Task: estimate the HSE06 result for a (001)-oriented surface of monoclinic Ag2HgGeTe2S2 in C2 (a half-occupied layer of Hg termination above Te, from the bulk band edges).
Answer: EA 4.59 eV